Calculated properties

| Formula | System | Method | Remark | Infrared intensity lost (per cell, as that of one line of the same height) [km/mol] |
|---|---|---|---|---|
| OH-terminated α-Al₂O₃(0001) with 15.3 bridging OH nm⁻² | loss peak (mostly the antisymmetric deformation of CH3 bonded to Si) in the infrared difference spectrum (after less before, reacting groups only, field normal to the surface, 20 cm-1 line width) of the step O-SiMe3* + TiCl4 → O-TiCl3* + SiMe3Cl (earlier: SiMe3(NMe2) binds at O-H and loses NMe2 as HNMe2), supercell cross-section 1.4 nm² | r2SCAN+rVV10 | not checked against measurements; the product may have lower forms | 9.1 |
| α-cristobalite SiO2(101) with 4.9 single silanols per nm² | loss peak (mostly the antisymmetric C-H stretch of CH3 bonded to Si) in the infrared difference spectrum (after less before, reacting groups only, field normal to the surface, 20 cm-1 line width) of the step O-SiMe3* + SiH(NMe2)3 → O-SiH(NMe2)2* + SiMe3(NMe2) (earlier: SiMe3(NMe2) binds at O-H and loses NMe2 as HNMe2), 1.6 nm² cell | r2SCAN+rVV10 | not checked against measurements; the product may have lower forms | 10 |
| bare ruthenium (0001) substrate | loss peak (mostly the umbrella of CH3 bonded to N) in the infrared difference spectrum (after less before, reacting groups only, field normal to the surface, 20 cm-1 line width) of the step NMe2* + H* → HNMe2 (earlier: HNMe2 dissociates at a bond to H), supercell cross-section 1.0 nm² | r2SCAN+rVV10 | not checked against measurements; the product may have lower forms | 2.8 |
| β-Si₃N₄(0001) with surface densities of 6.0 nm⁻² for NH₂ and 6.0 nm⁻² for NH | loss peak (mostly the scissor of NH2 bonded to Si) in the infrared difference spectrum (after less before, reacting groups only, field normal to the surface, 20 cm-1 line width) of the step N-H* + SiCl4 → N-SiCl3* + HCl, supercell cross-section 1.5 nm² | r2SCAN+rVV10 | not checked against measurements; the product may have lower forms | 30 |
| zinc-blende ZnS(110), with one H2S for each top Zn, a third of them split into SH and H | loss peak (mostly the scissor of SH2 bonded to Zn; the higher in wavenumber of 2 such) in the infrared difference spectrum (after less before, reacting groups only, field normal to the surface, 20 cm-1 line width) of the step S-H* + MoO2Cl2 → S-MoO2Cl* + HCl, 1.2 nm² cell | r2SCAN+rVV10 | not checked against measurements; the product may have lower forms | 1.2 |